First-principles data

According to r²SCAN, a neutral tantalum-on-indium antisite in monoclinic InTaO$_4$ (24-atom cell, from the pure elements) (remark: doubtful: it includes the strain energy of another functional's geometry) has a defect formation energy of -0.1 eV.